Simulation summary

crystal	case	functional	remark	E_ads of the unreacted molecule (negative = bound) [eV]	reaction energy for the lowest-energy site found, from separated reactants to product [eV]
clean Si(001)-2x1	reaction GeH3Cl(g) → GeH3* + Cl* (dissociative adsorption; the two halves go to facing atoms of two dimer rows) at whichever two nearby dimer atoms give the lowest path (bare Si and bare Si), 2.36 nm² surface cell	HSE06-D3(BJ)//r²SCAN+rVV10	not checked against measurements	-0.78	-2.81